Computed values

formula; symmetry; functional; electronic density of states near the Fermi level (within about 0.4 eV) [states/eV per atom]
AlZn2La4; No. 166; HSE06; 0.893